r2SCAN + spin-orbit coupling gives half-Heusler NbRhSn a r²SCAN bandgap including SOC of 0.85 eV.
r²SCAN predicts that the Sc-Mn-Ag compound Sc₂MnAg (No. 123) has an interband imaginary permittivity ε″ at 3 eV of 8.5 and an interband imaginary permittivity ε″ at 5 eV of 5.7.
r2SCAN+rVV10 gives La8Sb5Se (I-4) a mean La Bader volume of 25.5 Å3, a mean Sb Bader volume of 40.5 Å3 and a mean Se Bader volume of 33.0 Å3.
r2SCAN+rVV10 predicts that LiBaCeTe₃ (lithium barium cerium telluride) (No. 63) has a maximum spin moment within an atomic sphere of 1.04 Bohr magnetons and a ΔE (lowest non-altermagnetic order minus lowest altermagnetic order) of -0.7 meV per magnetic atom.